Within DFT (r2SCAN), Gd3Co11B4 in No. 191 is found to have a field gradient Vzz (B) of -0.21 ×10²¹ V/m², a field gradient's asymmetry (B) of 0.00, a quadrupole coupling size (B) of 0.203 MHz and a highest NQR line (B) of 0.102 MHz.
CrFe7 in Fm-3m was studied in DFT (r2SCAN), where its field gradient Vzz (Cr) equals 0.00 ×10²¹ V/m².
Sr2ScAu4Ga3 in No. 115 was studied in DFT (r2SCAN), where its field gradient Vzz (Sr) equals 2.32 ×10²¹ V/m², its field gradient's asymmetry (Sr) equals 0.48, its quadrupole coupling size (Sr) equals 17.1 MHz, its highest NQR line (Sr) equals 2.80 MHz, its field gradient Vzz (Sc) equals 2.32 ×10²¹ V/m² and its field gradient's asymmetry (Sc) equals 0.00.
Cs4La3NpS8 in R-3m was studied in r2SCAN+rVV10, where its field gradient Vzz (La) equals 6.84 ×10²¹ V/m², its field gradient's asymmetry (La) equals 0.14, its quadrupole coupling size (La) equals 34.1 MHz and its highest NQR line (La) equals 7.29 MHz.
Sr2Au2Sb in No. 71 was studied in r2SCAN+rVV10, where its field gradient Vzz (Sr) equals 3.91 ×10²¹ V/m², its field gradient's asymmetry (Sr) equals 0.07, its quadrupole coupling size (Sr) equals 28.8 MHz, its highest NQR line (Sr) equals 4.80 MHz, its field gradient Vzz (Sb) equals -21.2 ×10²¹ V/m² and its field gradient's asymmetry (Sb) equals 0.16.
Rh6BSb2 in No. 12 was studied in DFT (r2SCAN), where its field gradient Vzz (B) equals 0.05 ×10²¹ V/m², its field gradient's asymmetry (B) equals 0.68, its quadrupole coupling size (B) equals 0.048 MHz, its highest NQR line (B) equals 0.026 MHz, its field gradient Vzz (Sb) equals -6.07 ×10²¹ V/m² and its field gradient's asymmetry (Sb) equals 0.21.
Mg2Rh4In2B in I4/mmm was studied in DFT (r2SCAN), where its field gradient Vzz (In) equals -5.08 ×10²¹ V/m², its field gradient's asymmetry (In) equals 0.00, its quadrupole coupling size (In) equals 94.8 MHz, its highest NQR line (In) equals 15.8 MHz, its field gradient Vzz (B) equals 1.86 ×10²¹ V/m² and its field gradient's asymmetry (B) equals 0.00.
ZrOs2 in No. 194 was studied in DFT (r2SCAN), where its field gradient Vzz (Zr) equals 0.11 ×10²¹ V/m², its field gradient's asymmetry (Zr) equals 0.00, its quadrupole coupling size (Zr) equals 0.448 MHz and its highest NQR line (Zr) equals 0.134 MHz.